According to DFT-r2SCAN, AcZrAsO2 [Cmcm] has a states at the Fermi level per eV per atom of its element (Ac 6d) of 0.001, a states at the Fermi level per eV per atom of its element (Ac 5f) of 0.001, a states at the Fermi level per eV per atom of its element (Zr 4d) of 0.010, a states at the Fermi level per eV per atom of its element (As 4s) of 0.00, a states at the Fermi level per eV per atom of its element (As 4p) of 0.033 and a states at the Fermi level per eV per atom of its element (O 2p) of 0.001.
According to r²SCAN+rVV10, PuCBr [C2/m, monoclinic] has a states at the Fermi level per eV per atom of its element (Pu 6d) of 0.036, a states at the Fermi level per eV per atom of its element (Pu 5f) of 0.37, a states at the Fermi level per eV per atom of its element (C 2p) of 0.027 and a states at the Fermi level per eV per atom of its element (Br 4p) of 0.011.
According to DFT-r2SCAN, InTaSe2 [P-6m2, hexagonal] has a states at the Fermi level per eV per atom of its element (In 5s) of 0.041, a states at the Fermi level per eV per atom of its element (In 5p) of 0.45, a states at the Fermi level per eV per atom of its element (Ta 5d) of 0.57 and a states at the Fermi level per eV per atom of its element (Se 4p) of 0.15.
At the DFT-r2SCAN level, Au5Zn2In [Cmmm, orthorhombic] shows a states at the Fermi level per eV per atom of its element (Au 5d) of 0.061, a states at the Fermi level per eV per atom of its element (Zn 3d) of 0.004, a states at the Fermi level per eV per atom of its element (In 5s) of 0.088 and a states at the Fermi level per eV per atom of its element (In 5p) of 0.32.
According to DFT-r2SCAN, Er3Fe2Ge3 [Cmcm, orthorhombic] has a states at the Fermi level per eV per atom of its element (Er 5d) of 0.40, a states at the Fermi level per eV per atom of its element (Fe 3d) of 1.11, a states at the Fermi level per eV per atom of its element (Ge 4s) of 0.010 and a states at the Fermi level per eV per atom of its element (Ge 4p) of 0.11.
According to DFT-r2SCAN, NaCuCrS3 [P2_1/m, monoclinic] has a states at the Fermi level per eV per atom of its element (Cu 3d) of 0.42, a states at the Fermi level per eV per atom of its element (Cr 3d) of 0.31 and a states at the Fermi level per eV per atom of its element (S 3p) of 0.38.
According to DFT-r2SCAN, Ba5Zn2Sn [I4/mcm, tetragonal] has a states at the Fermi level per eV per atom of its element (Ba 5d) of 0.73, a states at the Fermi level per eV per atom of its element (Zn 3d) of 0.005, a states at the Fermi level per eV per atom of its element (Sn 5s) of 0.009 and a states at the Fermi level per eV per atom of its element (Sn 5p) of 0.26.
According to DFT-r2SCAN, Hf2FeCo [Fm-3m] has a states at the Fermi level per eV per atom of its element (Hf 5d) of 0.35, a states at the Fermi level per eV per atom of its element (Fe 3d) of 0.37 and a states at the Fermi level per eV per atom of its element (Co 3d) of 0.21.
According to DFT-r2SCAN, La5Ag [Cm, monoclinic] has a states at the Fermi level per eV per atom of its element (La 5d) of 1.05, a states at the Fermi level per eV per atom of its element (La 4f) of 0.11 and a states at the Fermi level per eV per atom of its element (Ag 4d) of 0.074.
According to DFT-r2SCAN, LaGdIn6 [P4/mmm, tetragonal] has a states at the Fermi level per eV per atom of its element (La 5d) of 0.60, a states at the Fermi level per eV per atom of its element (La 4f) of 0.16, a states at the Fermi level per eV per atom of its element (Gd 5d) of 0.66, a states at the Fermi level per eV per atom of its element (Gd 4f) of 0.076, a states at the Fermi level per eV per atom of its element (In 5s) of 0.11 and a states at the Fermi level per eV per atom of its element (In 5p) of 0.31.
At the DFT-r2SCAN level, Hf3SiN [Cmcm, orthorhombic] shows a states at the Fermi level per eV per atom of its element (Hf 5d) of 0.55, a states at the Fermi level per eV per atom of its element (Si 3p) of 0.15 and a states at the Fermi level per eV per atom of its element (N 2p) of 0.060.
According to DFT-r2SCAN, Y3Ni2Al9 [Immm, orthorhombic] has a states at the Fermi level per eV per atom of its element (Y 4d) of 0.70, a states at the Fermi level per eV per atom of its element (Ni 3d) of 0.35 and a states at the Fermi level per eV per atom of its element (Al 3p) of 0.20.
At the DFT-r2SCAN level, La3NiPt2Zn3 [P-62m, hexagonal] shows a states at the Fermi level per eV per atom of its element (La 5d) of 0.99, a states at the Fermi level per eV per atom of its element (La 4f) of 0.13, a states at the Fermi level per eV per atom of its element (Ni 3d) of 0.59, a states at the Fermi level per eV per atom of its element (Pt 5d) of 0.15 and a states at the Fermi level per eV per atom of its element (Zn 3d) of 0.008.
At the DFT-r2SCAN level, Sc4MgGe4 [Pnma] shows a states at the Fermi level per eV per atom of its element (Sc 3d) of 0.90, a states at the Fermi level per eV per atom of its element (Ge 4s) of 0.015 and a states at the Fermi level per eV per atom of its element (Ge 4p) of 0.22.
At the r²SCAN+rVV10 level, YZrBi [P4/nmm, tetragonal] shows a states at the Fermi level per eV per atom of its element (Y 4d) of 1.14, a states at the Fermi level per eV per atom of its element (Zr 4d) of 0.94, a states at the Fermi level per eV per atom of its element (Bi 6s) of 0.005 and a states at the Fermi level per eV per atom of its element (Bi 6p) of 0.041.
According to DFT-r2SCAN, MnRh2Pt [P4/mmm, tetragonal] has a states at the Fermi level per eV per atom of its element (Mn 3d) of 0.30, a states at the Fermi level per eV per atom of its element (Rh 4d) of 0.85 and a states at the Fermi level per eV per atom of its element (Pt 5d) of 0.43.